Q: What does OFR2 give for Ba3Sr5Mg in Imm2 (remark: doubtful: it includes the strain energy of another functional's geometry)?
A: The formation energy per atom is 0.04 eV atom⁻¹.

Task: estimate the r2SCAN+SOC result for Cu substituting for Ag (14-fold site) in SrAg6Sn2 in P4/mmm (1 in 24) (remark: doubtful: it includes the strain energy of another functional's geometry).
Answer: substitution energy E_sub 0.27 eV

Q: What does HSE06 give for a (010) slab of InAuZrTe3 (about 8 Å thick (on the ordered crystal's own axes), with Hg for the outermost In)?
A: The vacuum work function is 5.39 eV.

Task: estimate the PBEsol result for Sb substituting for S (4-fold site) in TiVS3 in P21/m (1 in 18) (remark: doubtful: it relaxed to a cell whose proportions differ from the given one's by over 8%).
Answer: DOS within ~0.4 eV of EF 0.605 states/eV per atom

Task: estimate the BEEF-vdW result for the (0 1 0) face of Ca2NiCuSn4 in Amm2 (10.9 Å film).
Answer: vacuum work function 3.97 eV

Task: estimate the r2SCAN+SOC result for neutral interstitial Rh (Rh(i)) in YRh2As2 in P4/nmm (30-atom cell).
Answer: DOS within ~0.4 eV of EF 0.514 states/eV per atom

Q: What does r2SCAN give for a Co-on-vanadium substitution (Co(V)) in VRh in P4/mmm (1 in 16) (remark: doubtful: the cells may be in different spin or electronic states, so their differences needn't come from the stated change)?
A: The substitution energy E_sub is 0.37 eV.

Q: What does AM05 give for the (101) surface of PtSi in I4/mcm (8.0 Å film) (remark: doubtful: it includes the strain energy of another functional's geometry)?
A: The surface formation energy is 1.61 J/m².

Task: estimate the HSE06 result for CuInTeS in Cc.
Answer: volume 25.8 Å³/atom

Q: What does HSE06 give for the (1 0 0) face of Mg4MnSTe4 in I-4 (9.8 Å film)?
A: The VBM depth below vacuum is 5.74 eV.

Task: estimate the r2SCAN result for a Nb-on-vanadium substitution (Nb(V)) (site 2 of 3) in V5Pd in C2/m (1 in 20).
Answer: lattice parameter along the a axis 4.394 Å, b 12.34 Å, lattice parameter c 3.021 Å, average bond length at the dopant site (14 nearest neighbors) 2.813 Å and lattice volume change on a per-atom basis 1.665 %

Task: estimate the HISS result for the (100) surface of Pt4Pd4Bi in I4/mmm (12.7 Å film) (remark: doubtful: it includes the strain energy of another functional's geometry).
Answer: surface formation energy 1.59 J/m²